Formula; Symmetry; System; Theory; Remark; Result
amorphous Ga-Zn oxide (Ga:Zn = 5:1); -; "O atom (bonded to 2 Ga; 3.63 Å from the defect) at an O vacancy (charge 0; the missing O was bonded to 3 Ga; nearest metals Ga at 1.5 Å, Ga at 1.6 Å, Ga at 2.1 Å, Ga at 3.6 Å and Ga at 3.7 Å)"; r2SCAN; "such values missed their lab check; a learned potential made the glass"; "oxygen-17 quadrupolar coupling C_Q 4.68 MHz; asymmetry ηQ of the quadrupole coupling tensor 0.79"
Al,Ti-codoped m-Hf0.5Zr0.5O2 (P21/c), 6.25% Al and 3.12% Ti per cation site, compensating V_O on 1.56% of O sites; -; fully relaxed Zr15Hf14Al2TiO63 supercell, one special quasi-random structure; HSE06; not checked against measurements; one third of the trace of the optical dielectric tensor 4.33
o-HfO2; Pca21, #29; oxygen–silicon complex (O(i)–Si(Hf)), charge -1, spin 1/2, about C1 symmetry, nucleus: Hf with 8 O at 2.08 to 2.36 Å, 2.13 Å from the atom with the most spin; HSE06; "this charge is never the stable one; the electron may be partly the host's own; the isotropic part lacks core polarization"; "isotropic component of the ¹⁷⁷Hf hyperfine tensor -18.9 MHz; ¹⁷⁷Hf anisotropic hyperfine parameter b (A∥ = a + 2b) -0.63 MHz"
clean silver (111) surface; -; ordered monolayer of the carboxylic acid C12H22O2 (R-COOH → RCOO* + ½ H2, R = undec-10-enyl), molecular coverage 4.63 nm⁻², 1 per periodic cell; r²SCAN+rVV10 on rev-vdW-DF2 geometries; "this kind of calculation missed its lab check; such changes were mostly too negative"; WF shift vs. uncoated substrate -0.05 eV
an extra B atom in amorphous Ru46W28N26; -; relaxed from the largest voids, mean over sites; RPBE on r²SCAN geometries; "the same calculation in r2SCAN missed its lab check; a learned potential made the glass; single hops understate the barrier to diffusion"; "lowest hopping barrier (single jump) 1.03 eV; transition-state solution energy for the easiest hop, relative to bulk boron 0.45 eV"
Ge(100)-(2×1), with one SH and one H on each dimer, and every SH on the same side of the row; -; reaction S-H* + InMe3 → S-InMe2* + CH4 (first ligand exchange), 1.28 nm² cell; transition-state theory on ωB97M-V//r²SCAN+rVV10; r2SCAN+rVV10 missed its lab check on barriers; "log k (base 10, s⁻¹) referenced to the adsorbed state, T = 300 °C 5.6; log k (base 10, s⁻¹) referenced to the adsorbed state, T = 400 °C 6.6"
reaction AlH3(N(CH3)3)* → AlH2(N(CH3)3)* + H* on Al-terminated D023-ZrAl3(110); -; -; rev-vdW-DF2; "this method missed its lab check; only an estimate, as no saddle converged"; "forward barrier Ea,fwd, referenced to the adsorbed reactant 0.07 eV; transition-state energy referenced to the vapour-phase reactant -1.66 eV"
4H-SiC; P63mc; Ca on Si's site, 4H polytype, charge -1, spin 1/2, on the quasi-cubic site of Si, about Cs symmetry, nucleus: Ca with 5 C at 2.23 to 2.95 Å, part of the defect, 2.23 Å from the atom with the most spin; HSE06; the isotropic part lacks core polarization; "⁴³Ca hyperfine tensor eigenvalue of smallest absolute value -0.92 MHz; ⁴³Ca hyperfine tensor eigenvalue of intermediate absolute value -1.67 MHz; largest-magnitude principal value of the ⁴³Ca hyperfine tensor -28.0 MHz"
reaction Si2Cl6* → 2 SiCl3* on Si-terminated IrSi(011) (axes b < a < c) precovered with 7.6 Cl per nm²; -; A = 1.57 nm²; RPBE//rev-vdW-DF2; "the layer rearranges into a higher form than its reference, and a lower one may exist; only an estimate, as no saddle converged"; transition-state energy referenced to the vapour-phase reactant 6.09 eV
MFM capacitor at V = 0 (film: Pca21 Hf0.5Zr0.5O2 (001), both electrodes: TiN (111) with Ti termination); -; 8 cation planes thick, ordered alloy, rock-salt TiN strained to fit the film, abrupt single-domain model, polarization counted from cubic fluorite, polarized from bottom to top, with one added O atom between cation planes 5 and 6 from the bottom, one per 79 Å², neutral cell; LDA on r²SCAN+rVV10 geometries; "not checked against measurements; the added atom left the layer that it was put in; the film became distorted at an interface"; defect formation energy of the additional O, from O2 at 0 K, without corrections -4.74 eV
amorphous multicomponent oxide with In, Ga and Zn cations in a mole ratio of 1:3:2; -; 36 Ga atoms, defect-free quenched configuration #8; r2SCAN; "not checked against measurements; a learned potential made the glass"; "rms deviation of per-atom initial-state Ga 1s shifts from their mean 0.22 eV; lowest Ga 1s core-electron binding energy (CEBE) shift from the site average in the initial-state picture -0.32 eV; largest upward shift of the Ga 1s core-level binding energy from its site-averaged value (initial-state model) 0.61 eV"
clean nickel (111) surface; -; ordered monolayer of the thiol C6H6S (R-SH → RS* + ½ H2, R = phenyl), molecular coverage 4.81 nm⁻², 2 per periodic cell; rev-vdW-DF2; -; "average number of bonds to the surface 3 per molecule; mean d(S_mol–Ni_surf) 2.20 Å"
amorphous multicomponent oxide with In, Ga and Zn cations in a mole ratio of 2:1:3; -; "In atom (bonded to 6 O; 3.99 Å from the defect) at an O vacancy (charge 0; the missing O was bonded to 1 In and 3 Zn; nearest metals In at 1.4 Å, Zn at 1.9 Å, Zn at 2.0 Å, Zn at 2.2 Å and Zn at 3.2 Å)"; HSE06 on r²SCAN geometries; "such values missed their lab check, which had only other elements; a learned potential made the glass"; quadrupole coupling constant C_Q of ¹¹⁵In 135 MHz
free-standing monolayer h-BN with a four-atom hole (one N and its three neighbours) whose 6 rim atoms each carry one H, plus one adsorbed Zr atom; -; -; rev-vdW-DF2 on r²SCAN+rVV10 geometries; "not checked against measurements; assumes that the spin changes freely"; trans-sheet penetration energy barrier measured from the as-landed position 0.80 eV
tetragonal ordered AlSb0.5As0.5; P-4m2, #115; substitutional bromine impurity at the antimony site, atomically ordered alloy; r²SCAN+rVV10; -; "dNN(Br–Al) at q = 0 2.46 Å; Br displacement from the ideal lattice site, charge state 0 0.96 Å"
amorphous multicomponent oxide with In, Ga and Zn cations in a mole ratio of 3:1:1; -; "O atom (bonded to 3 In and 1 Zn; 2.66 Å from the defect) at an O vacancy (charge +2; the missing O was bonded to 4 In; nearest metals In at 2.2 Å, In at 2.5 Å, In at 2.6 Å, In at 2.7 Å and In at 3.1 Å)"; LAK on r²SCAN geometries; "such values missed their lab check; a learned potential made the glass; the sign means little, as η is near 1"; oxygen-17 quadrupolar coupling C_Q -3.25 MHz